Computed values

Q: What does r2SCAN+rVV10 give for tetragonal CaOs2Si2 (space group I4/mmm)?
A: The enthalpy of formation is -0.57 eV/atom.

Task: estimate the r2SCAN+rVV10 result for cubic Bi2Pt (space group Fm-3m).
Answer: formation energy ΔE_cp relative to the most competing phases 70 meV atom⁻¹

Q: What does r2SCAN meta-GGA give for tetragonal KN6Na (space group P4/mcc)?
A: The total magnetic moment per atom is 0.00 μB per atom.

Q: What does HSE06 hybrid DFT give for triclinic NbS2Se (space group P-1)?
A: The calculated direct gap E_g^dir is 0.85 eV.

Task: estimate the r2SCAN meta-GGA result for Mg9Pd2Pb (space group P4/mmm).
Answer: mass per unit volume 4.30 g/cc, formation energy ΔE_cp relative to the most competing phases 55 meV atom⁻¹, cohesive energy of the solid 2.47 eV/atom and density of states at the Fermi energy 0.33 per eV per atom

Task: estimate the r2SCAN meta-GGA result for cubic Ca2N (space group Fd-3m).
Answer: width of the energy window where the principal components of Re ε differ in sign 0.00 eV, CIELAB chroma C*_ab 14, L* value 53, red–green coordinate a* -14, CIE b* 1 and integrated solar absorptance A_sol of an optically flat surface 65 %

Task: estimate the r2SCAN meta-GGA result for Sr2ZrTiO6 (space group P4/mmm).
Answer: calculated Kane parameter E_p for the transition across the lowest direct bandgap 0.16 eV

Q: What does r2SCAN with independent particles and HSE06's gap give for double perovskite LiO6ReSr2 (space group Fm-3m)?
A: The independent-particle electronic dielectric constant is 4.99, the constringence is 12.5, the spread in the absorption edge across light polarizations is 0.00 eV, the photovoltaic efficiency limit for an absorber thickness of 500 nm is 1.7 % and the absorption coefficient at 589 nm is 0.00 per μm.

Task: estimate the r2SCAN+rVV10 result for monoclinic LiNa2O4V (space group Pc).
Answer: total magnetic moment per atom 0.00 μB per atom

Task: estimate the r2SCAN+U result for FeO4V-IV.
Answer: conduction-band density of states effective mass 4.42 m₀, minimum energy separation to the next conduction band for states near the CBM 0.04 eV, smallest principal value of the conduction-band effective mass tensor 2.00 m₀, maximum directional electron effective mass 12.18 m₀, splitting between the lowest and next conduction bands at the conduction band minimum 0.32 eV and DOS effective mass m_d* for holes 2.96 m₀

As measured, Rb2Te (phase not stated) has a band gap of 3.3 eV.
Task: estimate the DD-RSH-CAM with spin-orbit coupling result for antifluorite Rb2Te (space group Fm-3m).
Answer: calculated electronic band gap 3.77 eV

Q: What does r2SCAN meta-GGA give for hexagonal MoSe4Ta (space group P-6m2)?
A: The Fermi velocity (RMS average) is 2.58 10⁵ m/s and the ħω_p,max − ħω_p,min (r²SCAN) is 1.80 eV.

Q: What does r2SCAN+rVV10 give for YBiSe (space group P4/nmm)?
A: The mass per unit volume is 7.81 g/cc, the formation energy ΔE_cp relative to the most competing phases is 48 meV atom⁻¹, the cohesive energy of the solid is 4.62 eV/atom and the density of states at the Fermi energy is 0.09 per eV per atom.

Task: estimate the r2SCAN meta-GGA result for tetragonal HLaSn (space group P4/nmm).
Answer: total magnetic moment per atom 0.00 μB per atom

Task: estimate the BEEF-vdW result for AgBa2PF2 (space group P63/mmc).
Answer: enthalpy of formation -2.38 eV/atom

Task: estimate the DFT (PBEsol) result for hexagonal AuPt (space group P63/mmc).
Answer: square-wire resistivity ρ (w = 8 nm, T = 300 K) 12.2 μΩ cm

Q: What does isotropic Eliashberg theory in r2SCAN give for cubic CuIn2 (space group Fm-3m)?
A: The T_c obtained from the isotropic Eliashberg equations with the r²SCAN functional is 0.0 K.

Task: estimate the HSE06 hybrid DFT result for CsTaTe3 (space group P63/mmc).
Answer: calculated electronic band gap 0.00 eV

Task: estimate the HSE06 hybrid DFT result for monoclinic NiP4Ru (space group P21).
Answer: calculated electronic band gap 0.53 eV

Q: What does PBEsol, Reuss's bound at 300 K give for cubic DyTl3 (space group Pm-3m)?
A: The Reuss-averaged bulk modulus at 300 K (PBEsol) is 53 GPa.

Q: What does HSE06 with spin-orbit coupling give for CaAgBi (space group P-62m)?
A: The E_g (HSE06+SOC) is 0.08 eV.

Task: estimate the HSE06+D3 result for monoclinic Br14Pb2Sr6Te (space group Cm).
Answer: calculated direct gap E_g^dir 3.18 eV and mass per unit volume 5.29 g/cc

Task: estimate the linear response in PBEsol result for hexagonal Li5Sr (space group P6/mmm).
Answer: total EPC strength 0.30

Q: What does r2SCAN meta-GGA give for rhombohedral B4NZr3 (space group R-3m)?
A: The enthalpy of formation is -1.25 eV/atom.

Task: estimate the r2SCAN meta-GGA result for cubic GaOSc3 (space group Pm-3m).
Answer: total magnetic moment per atom 0.00 μB per atom

Task: estimate the r2SCAN+rVV10 result for trigonal CaH6Sr2 (space group P-3m1).
Answer: total magnetic moment per atom 0.00 μB per atom

Q: What does r2SCAN+rVV10 give for hexagonal CuNaP (space group P63/mmc) (remark: the magnetic order is undecided)?
A: The total magnetic moment per atom is 0.08 μB per atom.

Q: What does r2SCAN meta-GGA give for orthorhombic HNa2Sb (space group Cmcm)?
A: The total magnetic moment per atom is 0.00 μB per atom.

Q: What does anisotropic Eliashberg theory in PBEsol give for orthorhombic Ga2Ir2LaRh (space group Cmmm)?
A: The anisotropic Eliashberg T_c is 5.4 K.

Q: What does a calculation of effective masses (r2SCAN on HSE06's structure, without spin-orbit coupling) give for beta-N4Si3?
A: The lowest hole effective mass in any crystal direction is 0.91 m₀, the maximum eigenvalue of the hole effective-mass tensor is 1.83 m₀, the VB1–VB2 splitting at the VBM is 1.18 eV, the r2SCAN minimum direct CB1–CB2 splitting near the CBM is 0.21 eV and the minimum splitting between the top two valence bands near the VBM is 0.53 eV.

Q: What does PBE+D3 give for rhombohedral BrF6NO2 (space group R-3)?
A: The V/N is 14.7 A^3/atom.

Q: What does r2SCAN+D4 give for rhombohedral Ge2I2Te (space group R-3m)?
A: The mass per unit volume is 5.44 g/cc and the formation energy ΔE_cp relative to the most competing phases is 38 meV atom⁻¹.